Simulation summary

[r2SCAN] NaAlSi₂O₆ (P4₃2₁2): electronic permittivity = 2.31, lowest optical vibration = 35 cm⁻¹, highest vibration at Γ, with the longitudinal shift = 1168 cm⁻¹, width of negative permittivity between 770 and 1250 cm⁻¹ = 98 cm⁻¹
[r2SCAN] yttrium bismuth tungsten oxide YBiWO₆ (C2): electronic permittivity = 4.93, lowest optical vibration at Γ = 5 cm⁻¹, highest vibration at Γ, with the longitudinal shift = 904 cm⁻¹
[r2SCAN] potassium metatitanate (K₂TiO₃) (Pna2₁): electronic permittivity = 2.80
[r2SCAN] Sr₄Sb₂O (I4mm): electronic permittivity = 7.17
[r2SCAN] Pb₂(BO₃)F (Cm): electronic permittivity = 3.66, lowest optical vibration at Γ = 53 cm⁻¹, highest vibration at Γ, with the longitudinal shift = 1342 cm⁻¹, mean frequency of the polar vibrations = 64 cm⁻¹
[HSE06] HgScO₂F (Pmmm): electronic permittivity = 3.25, lowest optical vibration at Γ = 100 cm⁻¹, highest vibration at Γ, with the longitudinal shift = 814 cm⁻¹
[r2SCAN] silver tantalate (AgTaO₃) (F4̄3m): electronic permittivity = 5.47, lowest optical vibration = 19 cm⁻¹, highest vibration at Γ, with the longitudinal shift = 906 cm⁻¹, frequency of Ag in step with its own copies = 62 cm⁻¹
[r2SCAN] NaSbSe2 (C2/c): electronic permittivity = 8.72, lowest optical vibration at Γ = 48 cm⁻¹, highest vibration at Γ, with the longitudinal shift = 220 cm⁻¹, mean frequency of the polar vibrations = 70 cm⁻¹